Calculated properties

We ran r²SCAN on CaCu(SeO₃)₂ (C2/c, #15) (for T = 300 K) and found that its heat-carrier mean free path (median) is 14 nm, its median group speed of heat-conducting phonon modes is 2.3 km/s and its median phonon lifetime (heat-carrying modes) is 5.8 ps.
When SrScSi₄N₇ (P6₃mc, #186) is calculated with r²SCAN (remark: signs depend on the cell's orientation), the electronic part of the linear electro-optic coefficient r33 is 0.69 pm/V, the electronic part of the linear electro-optic coefficient r13 is -0.38 pm/V and the electronic part of the linear electro-optic coefficient r51 is -0.38 pm/V.
When BaMg2OsH8 (P42/mmc) is calculated with r²SCAN, the hull distance is 0.0 meV atom⁻¹, the cohesive energy is 3.20 eV atom⁻¹, the mass density is 4.79 g/cm3 and the ΔE_f with SOC is -0.503 eV atom⁻¹.
We ran r²SCAN on Ga2SiO4F2 (Pnma) (at 300 K) and found that its lattice thermal conductivity κ_L is 12 W/(m K), its isotopically pure κ_ph is 12 W/(m K), its κ_L at 100 nm grain size is 6.0 W/(m K), its lattice thermal diffusivity is 4.3 mm²/s, its heat capacity at constant volume (C_v) is 2.82 MJ/(m³ K) and its specific-heat-weighted anharmonic phonon linewidth in percent of frequency is 1.3.
When CuIn₂PS₂ (I4̄m2, #119) (for T = 300 K) is calculated with r²SCAN, the lattice thermal conductivity κ_L is 8.0 W/(m K), the isotopically pure κ_ph is 8.1 W/(m K), the κ_L at 100 nm grain size is 3.6 W/(m K), the lattice thermal diffusivity is 4.8 mm²/s, the heat capacity at constant volume (C_v) is 1.67 MJ/(m³ K) and the specific-heat-weighted anharmonic phonon linewidth in percent of frequency is 1.9.
We ran r2SCAN and r2SCAN+rVV10 on AgBi₅Se₈ (F4̄3m, #216) and found that its static dielectric constant is 24.8.
When holes in Sr₃AlO₄F (I4/mcm, #140) is calculated with r2SCAN+SOC, the absolute Seebeck coefficient S(T = 300 K) at doping level N = 1e+18 cm⁻³ is 685 μV/K, the absolute Seebeck coefficient S(T = 300 K) at doping level N = 1e+19 cm⁻³ is 488 μV/K, the absolute Seebeck coefficient S(T = 300 K) at doping level N = 1e+20 cm⁻³ is 293 μV/K and the absolute Seebeck coefficient S(T = 300 K) at doping level N = 1e+21 cm⁻³ is 121 μV/K.
When NiGaCr₄S₈ (F4̄3m, #216) is calculated with r²SCAN, the net magnetization is 0.00 Bohr magnetons per atom.
We ran PBEsol+SOC on Ti₂Ta₂In (I4/mmm, #139) and found that its resistivity ρ at 300 K is 30.0 μΩ cm.
When Ag₂CdZn₃Ga₂S₈ (P1, #1) is calculated with r²SCAN, the electronic dielectric constant is 5.74, the ionic dielectric constant is 3.02, the optical refractive index is 2.40, the birefringence magnitude is 0.031, the R (below E_g) is 0.169 and the α_e is 49.7 Å³ per formula unit.
When Fe₃B₇O₁₄ (Cc, #9) is calculated with r2SCAN+U and HSE06 (remark: signs depend on the cell's orientation), the piezo coefficient d11 is -0.9 pC/N, the piezo coefficient d12 is 0.6 pC/N, the piezo coefficient d13 is -0.3 pC/N, the piezo coefficient d15 is 0.2 pC/N, the piezo coefficient d24 is -0.1 pC/N and the piezo coefficient d26 is 1.2 pC/N.
When Bi2Te2O7 (C2/m) is calculated with r²SCAN (remark: has imaginary modes), the most negative phonon frequency is -64 cm^-1, the upper limit of the phonon spectrum is 746 cm^-1 and the frequency of the uppermost LO branch as q → 0 is 746 cm^-1.